Computed values

Calculations on MgCo4O8 in C2/m with r²SCAN+U yield a largest magnetic moment from the spin density integrated over an atomic sphere of 1.00 μ_B and an energy difference E_non-AM − EAM between the most stable non-altermagnetic and altermagnetic orders of -0.3 meV per magnetic atom. With r2SCAN meta-GGA, we obtain for LaCoNiAs2 in I-4m2 a largest magnetic moment from the spin density integrated over an atomic sphere of 1.42 μ_B. Calculations on Rb3Sc3CrTe8 in R-3m with r²SCAN+rVV10 yield a largest magnetic moment from the spin density integrated over an atomic sphere of 3.20 μ_B. With r2SCAN meta-GGA, we obtain for Ca2IrN2 in I4/mmm a largest magnetic moment from the spin density integrated over an atomic sphere of 0.19 μ_B. With r2SCAN meta-GGA, we obtain for ScCo2Al in Fm-3m a largest magnetic moment from the spin density integrated over an atomic sphere of 0.65 μ_B. Calculations on Mn2Zr3Se8 in C2/m with r²SCAN+rVV10 yield a largest magnetic moment from the spin density integrated over an atomic sphere of 4.32 μ_B. With r2SCAN meta-GGA, we obtain for delta-gadolinium pyrosilicate in Pnma a largest magnetic moment from the spin density integrated over an atomic sphere of 6.85 μ_B and an energy difference E_non-AM − EAM between the most stable non-altermagnetic and altermagnetic orders of -0.2 meV per magnetic atom. Calculations on iron(III) metaphosphate in P-1 with r²SCAN+U yield a largest magnetic moment from the spin density integrated over an atomic sphere of 4.01 μ_B.